DFT results

## Ni3SiAs5 (space group No. 31)
DFT (r2SCAN) results
mismatch between the filled Ni d states and copper's: 0.19 eV